## amorphous InGaZnO4 cooled from the melt at 270 K/ps, O atom (neighbours Ga at 1.94 Å (which has 4 O), Zn at 2.03 Å (5 O), Ga at 2.04 Å (5 O), Zn at 2.07 Å (4 O); 2.33 Å from the defect) at interstitial H (charge 0; as H on metal; nearest metals Zn at 1.7 Å, In at 2.1 Å, Ga at 2.7 Å, Zn at 2.8 Å and Ga at 3.0 Å)
r2SCAN results
remark: a learned potential made the glass; the structure isn't a minimum in HSE06; this form is never the stable one in HSE06
local s spin magnetization inside the PAW sphere: 0.004 electrons
p component of the local spin magnetization in the PAW sphere: 0.113 electrons